DFT results

Formula & System & Functional & Remark & ε(+2/+1) − E$_{VBM}$, a-ZrO$_2$ [eV] \\
\hline
O_i near the a-ZrO$_2$/a-Al$_2$O$_3$ interface & 2.7 Å into the amorphous ZrO2 from interface 1, bonded to 1 Al + 1 O at charge +2, bonded to 3 Al at charge -2 & HISS & one site in one model; the glass itself may hold the carrier; includes a wider rearrangement of the stack; the defect moves or rebonds away from this site; its depth differs with its charge; the same calculation in HSE06 missed its lab check & 0.73 \\